DFT results

When a Zn atom (bonded to 4 O at 1.97 to 2.00 Å) in amorphous InGaZnO4 (defect-free, quenched sample 2) is calculated with r2SCAN with semicore states (remark: such values missed their lab check; a learned potential made the glass; the sign means little, as η is near 1), the ⁶⁷Zn quadrupolar coupling constant C_Q is -9.8 MHz.